Task: estimate the CCSD(T)//ωB97X-D3(BJ) result for the gas-phase ion-pair formation e⁻ + AlH2(SiMe3) → AlH(SiMe3)⁺ + H⁻ + e⁻ (remark: not checked against measurements).
Answer: thermochemical threshold E<sub>th</sub>(0 K) 8.83 eV

Task: estimate the r²SCAN-D4//ωB97X-D3(BJ) result for the gas-phase ion-pair formation e⁻ + SbH2I → SbHI⁺ + H⁻ + e⁻ (remark: not checked against measurements).
Answer: thermochemical threshold E<sub>th</sub>(0 K) 10.08 eV

Q: What does CCSD(T)//ωB97X-D3(BJ) give for the gas-phase dissociative electron attachment e⁻ + P(iPr)Cl2 → PCl2 + iPr⁻ (remark: not checked against measurements)?
A: The thermochemical threshold E<sub>th</sub>(0 K) is 3.09 eV.

Task: estimate the r²SCAN-D4//ωB97X-D3(BJ) result for dissociative electron capture by gaseous MoCl<sub>2</sub>(CO)<sub>3</sub> to give MoCl(CO)<sub>3</sub>⁻ and atomic chlorine (remark: not checked against measurements; a ground state's spin is unsure).
Answer: thermochemical threshold E<sub>th</sub>(0 K) -0.40 eV